Simulation summary

Formula; Symmetry; System; Theory; Remark; Result
TlCuTiTe3; P21/m; (010) surface, 7.8 Å film; r²SCAN; -; ionisation energy 5.05 eV
TiNbCo5Al; P4/mmm; neutral Al-on-Co antisite (next to 8 Co and 4 Nb), 32-atom cell, from the pure elements; SOGGA11; doubtful: it includes the strain energy of another functional's geometry; energy of formation -0.66 eV
tetragonal vanadium boride (V3B2); P4/mbm; -; r2SCAN+SOC; -; average DOS within approximately ±0.4 eV of the Fermi level 0.367 states/eV per atom
tetragonal Co-Cu-Al compound Co2CuAl3(101) surface; P4/mmm; 13.4 Å film; HSE12s; -; calculated VBM–CBM gap 0.00 eV
AgAuCuSn; P21/m; -; r²SCAN; -; minimum interatomic distance 2.725 angstrom
α′-Ag3In; -; Hg_In, 1 in 8; BEEF-vdW; doubtful; average DOS within approximately ±0.4 eV of the Fermi level 0.344 states/eV per atom
Lu2Te3; Fddd; -; HISS+SOC; -; calculated smallest valence-to-conduction band gap at the same k-point 1.154 eV
orthorhombic Sr2Ag4TeS3; Amm2; -; PET-MAD-S 1.6+D3(BJ) (machine-learned potential); -; formation energy from the elements -0.95 eV per atom
hexagonal Mg-Cu-Bi compound Mg14CuBi; P-6m2; Al_Mg (next to 12 Mg), 7.14% Al; HSE12s; -; average DOS within approximately ±0.4 eV of the Fermi level 0.355 states/eV per atom
tetragonal CsRb3Ba4As2Sb2; I4mm; -; HSE; -; formation energy from the elements -0.84 eV per atom
triclinic Sc3PTe; P-1; -; HSE; -; average DOS within approximately ±0.4 eV of the Fermi level 0.570 states/eV per atom
tetragonal strontium silver telluride (SrAg2Te2); I4/mmm; -; DFT-LDA; -; volume per atom 26.0 Å³ per atom